DFT results

Q: What does HSE give for an O–vacancy defect pair (O_i–V_Si) in Si (charge +1, spin 1/2, about C2v symmetry, nucleus: Si with 4 Si at 2.36 Å, 5.74 Å from the atom with the most spin, mean of 4 alike) (remark: the isotropic part lacks core polarization)?
A: The ²⁹Si principal hyperfine coupling constant (smallest in magnitude) is -10.4 MHz, the intermediate-magnitude principal value of the ²⁹Si hyperfine tensor is -10.7 MHz and the ²⁹Si HF tensor principal value Aii (largest in magnitude) is -14.7 MHz.